Calculated properties

## Sr3CaNb2O9 (P21/c)
r2SCAN results
elastic constant (C11): 207 GPa
elastic constant (C12): 94.4 GPa
elastic constant (C13): 83.8 GPa
elastic constant (C22): 209 GPa
elastic constant (C23): 87.8 GPa
elastic constant (C33): 234 GPa

## Hf4NbN5 (I4/m)
r2SCAN results
elastic constant (C11): 570 GPa
elastic constant (C12): 170 GPa
elastic constant (C13): 119 GPa
elastic constant (C33): 624 GPa
elastic constant (C44): 128 GPa
elastic constant (C66): 149 GPa